[r2SCAN+rVV10 with HSE06 band edges] orthorhombic FeSe2(001)/monoclinic SnNb2O6(100) heterointerface: valence band discontinuity ΔEv (positive if higher in FeSe2) = 0.81 eV, conduction band discontinuity ΔEc (positive if higher in FeSe2) = -0.11 eV
[r2SCAN+rVV10 with HSE06 band edges] cubic AgCl(111)/rhombohedral Bi2Te3(0001) heterointerface: valence band discontinuity ΔEv (positive if higher in AgCl) = 0.11 eV, conduction band discontinuity ΔEc (positive if higher in AgCl) = 2.38 eV
[r2SCAN+rVV10 with HSE06 band edges] orthorhombic CdP2(100)/cubic PbTe(100) heterointerface (remark: this method missed its lab check): valence band discontinuity ΔEv (positive if higher in CdP2) = -0.19 eV, conduction band discontinuity ΔEc (positive if higher in CdP2) = 1.71 eV
[r2SCAN+rVV10 with HSE06 band edges] P3121 AlPO4(10-10) on P3121 GeO2(10-10): valence band discontinuity ΔEv (positive if higher in AlPO4) = 0.50 eV, conduction band discontinuity ΔEc (positive if higher in AlPO4) = 2.91 eV
[HSE06] tetragonal ZnGeP2(101)/tetragonal CuAlSe2(101) heterointerface, lattice match 2 (remark: this method missed its lab check): valence band discontinuity ΔEv (positive if higher in ZnGeP2) = 0.20 eV, conduction band discontinuity ΔEc (positive if higher in ZnGeP2) = -0.24 eV
[r2SCAN+rVV10 with HSE06 band edges] F-43m AlAs(111)A on Pnma PbBr2(001): valence band discontinuity ΔEv (positive if higher in AlAs) = 2.19 eV, conduction band discontinuity ΔEc (positive if higher in AlAs) = 0.77 eV
[r2SCAN+rVV10 with HSE06 band edges] tetragonal Bi2OS2(001)/cubic Cu3NbSe4(100) heterointerface: valence band discontinuity ΔEv (positive if higher in Bi2OS2) = -0.06 eV, conduction band discontinuity ΔEc (positive if higher in Bi2OS2) = -1.54 eV
[r2SCAN+rVV10 with HSE06 band edges] Fd-3m La2Sn2O7(100) on I41/a CaMoO4(001): valence band discontinuity ΔEv (positive if higher in La2Sn2O7) = -0.74 eV, conduction band discontinuity ΔEc (positive if higher in La2Sn2O7) = -1.11 eV
[r2SCAN+rVV10 with HSE06 band edges] Aea2 Si2CN4(100) on I23 Bi12SiO20(100): valence band discontinuity ΔEv (positive if higher in Si2CN4) = 0.36 eV, conduction band discontinuity ΔEc (positive if higher in Si2CN4) = 2.93 eV
[r2SCAN+rVV10] I-42d ZnSnAs2(100) on F-43m AlAs(100), fit 2 (remark: not checked against measurements): valence band discontinuity ΔEv (positive if higher in ZnSnAs2) = 0.62 eV, conduction band discontinuity ΔEc (positive if higher in ZnSnAs2) = -0.78 eV
[r2SCAN+rVV10] tetragonal MgSiAs2(001)/tetragonal ZnSnP2(100) heterointerface, lattice match 3 (remark: not checked against measurements): valence band discontinuity ΔEv (positive if higher in MgSiAs2) = -0.03 eV, conduction band discontinuity ΔEc (positive if higher in MgSiAs2) = 0.12 eV
[r2SCAN+rVV10 with HSE06 band edges] tetragonal LaOCl(001)/hexagonal CaAgP(10-10) heterointerface: valence band discontinuity ΔEv (positive if higher in LaOCl) = -4.52 eV, conduction band discontinuity ΔEc (positive if higher in LaOCl) = 0.94 eV
[r2SCAN+rVV10 with HSE06 band edges] cubic Ca3PN(110)/tetragonal Pb2ZrTiO6(100) [perovskite (110)] heterointerface: valence band discontinuity ΔEv (positive if higher in Ca3PN) = 2.53 eV, conduction band discontinuity ΔEc (positive if higher in Ca3PN) = 1.04 eV
[r2SCAN+rVV10 with HSE06 band edges] orthorhombic BaSiN2(010)/orthorhombic ZnAs(010) heterointerface: valence band discontinuity ΔEv (positive if higher in BaSiN2) = 0.38 eV, conduction band discontinuity ΔEc (positive if higher in BaSiN2) = 3.60 eV
[r2SCAN+rVV10 with HSE06 band edges] F-43m SiC(111)B on Fm-3m HfO2(111): valence band discontinuity ΔEv (positive if higher in SiC) = 3.93 eV, conduction band discontinuity ΔEc (positive if higher in SiC) = 0.72 eV [experiment: the interface of HfO2 with SiC (4H): conduction band offset = 1.1 eV (HfO2's edge is the higher); the interface of SiC with HfO2 (amorphous): valence band offset = 1.74 eV (in size, film, approximate)]
[r2SCAN+rVV10 with HSE06 band edges] rhombohedral Bi2GeTe4(0001)/orthorhombic Cu3PSe4(010) heterointerface (remark: this method missed its lab check): valence band discontinuity ΔEv (positive if higher in Bi2GeTe4) = 0.15 eV, conduction band discontinuity ΔEc (positive if higher in Bi2GeTe4) = -0.81 eV